Simulation summary

crystal & symmetry & system & experimental value & theory & remark & result \\
\hline
Pt$_3$Se$_4$Te$_2$ & - & 2D form, in-plane ε$_{xx}$ = ε$_{yy}$ = +1% & - & PBE & - & mean density of states in a window of roughly ±0.2 eV centred on E$_F$ 0.273 states/eV per atom \\
Ga$_3$YN$_4$ (gallium yttrium nitride) & Amm2 & - & - & PBEsol & - & mass per unit volume 5.678 g/cc; mean NN distance 1.981 angstrom; a-axis length 3.310 angstrom; b-axis lattice constant 6.704 angstrom; lattice parameter c 9.332 angstrom; avg. NN distance at the Y site (4 neighbors) 2.164 angstrom \\
Ba$_4$VMo$_2$O$_{12}$ (barium vanadium molybdenum oxide) & C2/m & - & - & PBE+U & - & a-axis length 9.965 angstrom; b-axis lattice constant 5.766 angstrom; lattice parameter c 9.909 angstrom; conventional unit cell angle β 109.1 ° \\
InGa$_2$AlO$_6$ (indium gallium aluminum oxide) & R3 & -1% [0001] uniaxial strain & - & MACE-MPA-0 (machine-learned potential) & - & strain energy per atom 0.767 meV/atom; uniaxial tensile stress (negative in compression) -2.390 GPa \\
GaAlAu$_2$SSe$_3$ & P3m1 & lattice parameters set to In$_2$AlGaSSe$_3$ values & - & PBE+D3(BJ) & - & calculated E$_{gap}$ 0.00 eV \\
Ba2ScTaO6 & Amm2 & - & - & PET-MAD-S 1.6 (machine-learned potential) & - & average volume per atom 14.1 Å³/atom \\
Sn$_2$GeSi & P$\bar{4}$m2 & +0.5% [110] uniaxial strain & - & r2SCAN & - & ⟨ε$_⊥$⟩ -0.145 % \\
Mg$_2$ZnO$_3$ (magnesium zinc oxide) & P$\bar{3}$m1 & +2% biaxial strain in (0001), no Poisson relaxation & - & rigid-ion Morse (force field) & without LO-TO splitting & highest-frequency Γ mode without LO–TO splitting 679 cm-1 \\
TiZr$_2$Al intermetallic & R$\bar{3}$m & - & - & PBE & - & average volume per atom 19.9 Å³/atom \\
V2S3Se & - & sheet & - & PBEsol & doubtful & WF 5.16 eV \\
wurtzite indium nitride & P6$_3$mc & ε$_{biax}$ = +1% in the (0001) plane & unstrained InN (P63mc): band gap 0.7 eV (300 K, direct) & PBEsol & doubtful: the gap is so narrow that the bands may be crossed or inverted & calculated smallest direct gap 0.030 eV \\
MoTiSTe3 & P3m1 & - & - & r2SCAN+rVV10 & - & calculated E$_{gap}$ 0.00 eV \\
Ti$_2$CrN$_3$ (titanium chromium nitride) & P$\bar{3}$m1 & +2.25% shear, axes [1$\bar{1}$00] and [0001] & - & PBEsol & - & magnetic moment 0.32 Bohr magnetons per atom \\
CaCdAlSi$_2$ (calcium cadmium aluminum silicide) & P3m1 & - & - & MACE-MPA-0 (machine-learned potential) & without LO-TO splitting & highest-frequency Γ mode without LO–TO splitting 271 cm-1 \\
titanium monosilicide (TiSi) & Cmmm & - & - & LDA & - & average volume per atom 13.8 Å³/atom \\
KLiTa$_2$O$_6$ (potassium lithium tantalum oxide) & R3m & - & - & PBE & - & average volume per atom 16.9 Å³/atom \\